Hf2Sn2S5Se3 (Pm) by rev-vdW-DF2 -> atomic volume 24 Å³ per atom
Zr3Ru2Cu (P4/mmm) by DFT (LDA) -> density of states N(E) averaged over approximately E_F ± 0.2 eV 0.637 states/eV per atom
Nb2Ni3Co (R-3m) by DFT-PBEsol -> density of states N(E) averaged over approximately E_F ± 0.2 eV 1.552 states/eV per atom
Au2InBi2 (P6_3/mmc), under 4 GPa pressure by BLYP -> density of states N(E) averaged over approximately E_F ± 0.2 eV 0.350 states/eV per atom